Simulation summary

## C diffusion along the Σ19 (331)[1-10] symmetric tilt grain boundary in fcc Cu
GGA-PBEsol results
remark: the same calculation in r2SCAN missed its lab check
energy of the substitutional C above the most stable state of C there: 1.21 eV
energy of the interstitial C above the most stable state of C there: 0.00 eV